Simulation summary

DFT-PBE gives YAlN2 (space group P4/mmm) an orientationally averaged effective hole mass (harmonic average) of 0.226 m₀.
DFT-PBEsol predicts that Sc2InGaO6 (space group P-3m1) (+3% uniaxial strain along [11-20]) has an orientationally averaged effective hole mass (harmonic average) of 0.662 m₀.
r2SCAN+D3(BJ) gives Ga2S2Te (space group I41md) (+1.2% biaxial strain in the (001) plane) (remark: doubtful) an orientationally averaged effective hole mass (harmonic average) of 1.787 m₀.
DFT-PBEsol predicts that CuGaCl4 (space group Cmmm) (at 4 GPa) (remark: doubtful) has an orientationally averaged effective hole mass (harmonic average) of 1.895 m₀.
DFT-r2SCAN predicts that LaBiAl2O6 (space group I-42m) (remark: doubtful) has an orientationally averaged effective hole mass (harmonic average) of 1.260 m₀.
r2SCAN+SOC predicts that cubic PbHfO3 (space group Pm-3m) has an orientationally averaged effective hole mass (harmonic average) of 0.458 m₀.
revTPSS gives GaIn4P5 (space group Imm2) (at 0.5 GPa) an orientationally averaged effective hole mass (harmonic average) of 0.157 m₀.
DFT-PBE gives KLaZr2O6 (space group I-42m) (+1.5% biaxial strain in the (100) plane) an orientationally averaged effective hole mass (harmonic average) of 1.333 m₀.
DFT-PBEsol predicts that La2SSe2 (space group P-6m2) has an orientationally averaged effective hole mass (harmonic average) of 0.416 m₀.
PBE+D3(BJ) gives Al4TeSe2S (space group P3m1) (+2.25% shear strain between [1-100] and [11-20]) an orientationally averaged effective hole mass (harmonic average) of 0.311 m₀, an E_strained − E_unstrained of 1.329 meV atom⁻¹ and a tangential stress of 0.753 GPa.
DFT-PBE gives SnGe2SiO8 (space group Pmmm) (+2% uniaxial strain along [010]) an orientationally averaged effective hole mass (harmonic average) of 1.572 m₀, an E_strained − E_unstrained of 4.156 meV atom⁻¹ and a uniaxial stress (+ tensile, − compressive) of 6.872 GPa.
rev-vdW-DF2 gives Re2O4Cl5 (space group P1) (-0.75% biaxial strain in the (001) plane) (remark: doubtful) an orientationally averaged effective hole mass (harmonic average) of 6.259 m₀.
DFT-PBEsol gives rutile GeO2 (space group P42/mnm) (+0.8% uniaxial strain along [100]) an orientationally averaged effective hole mass (harmonic average) of 1.323 m₀, an E_strained − E_unstrained of 0.264 meV atom⁻¹ and a uniaxial stress (+ tensile, − compressive) of 1.359 GPa.
DFT-PBEsol gives Mg5S3Se2 (space group R3m) an orientationally averaged effective hole mass (harmonic average) of 0.733 m₀.
DFT-r2SCAN gives Zn2GeSiN4 (space group Pc) an orientationally averaged effective hole mass (harmonic average) of 1.062 m₀.
DFT-PBE gives Zn3As2O8 (space group C2/c) an orientationally averaged effective hole mass (harmonic average) of 4.897 m₀.
rSCAN gives Ba2SrZrTi2O9 (space group Cmmm) (remark: doubtful) an orientationally averaged effective hole mass (harmonic average) of 1.286 m₀.
DFT-r2SCAN predicts that Pb2HfTiO6 (space group P4/mmm) has an orientationally averaged effective hole mass (harmonic average) of 0.466 m₀.
DFT-PBE gives defect chalcopyrite ZnAl2Se4 (remark: doubtful) an orientationally averaged effective hole mass (harmonic average) of 0.431 m₀.
SCAN predicts that Pb2ZrTiO6 (space group I4mm) has an orientationally averaged effective hole mass (harmonic average) of 0.520 m₀.
rev-vdW-DF2 gives ScGe2SbTe5 (space group P3m1) an orientationally averaged effective hole mass (harmonic average) of 0.122 m₀.
DFT-PBE gives Sr2HfTiO6 (space group I4/m) (remark: doubtful) an orientationally averaged effective hole mass (harmonic average) of 1.800 m₀.
PBEsol+D3 gives Janus SnSSe (+2.4% uniaxial strain along [11-20]) (remark: doubtful: the gap is so narrow that the bands may be inverted) an orientationally averaged effective hole mass (harmonic average) of 0.515 m₀.
DFT-PBEsol predicts that KYS2 (space group R-3m) (+1.5% uniaxial strain along [11-20]) has an orientationally averaged effective hole mass (harmonic average) of 0.560 m₀, an E_strained − E_unstrained of 1.319 meV atom⁻¹ and a uniaxial stress (+ tensile, − compressive) of 1.164 GPa.